Calculated properties

formula  symmetry  case  functional  result
TaCu  P4/nmm  (110) surface, 7.9 Å film  PBEsol  E_vac − E_F 4.51 eV
Ti5TaC4Si2  P-3m1  substitutional vanadium on the Ti site (site 1 of 3), 1 out of 20  r2SCAN  a-axis lattice constant 3.075 Å; c-axis length 17.71 Å; mean dopant-site bond length (CN = 3) 2.028 Å; change in average atomic volume -0.646 %